DFT results

Compound; Space group; Case; Method; Work function [eV]
cubic TiVRe2; Fm-3m; (211) surface; r²SCAN+rVV10; 4.25
inverse perovskite Lu3InN; -; (110) surface; r²SCAN+rVV10; 3.04
monoclinic Ba2PdAu; P21/m; (100) surface; DFT (r2SCAN); 2.95
tetragonal LaNi2Si2; I4/mmm; (103) surface, no spin; r²SCAN+rVV10; 3.70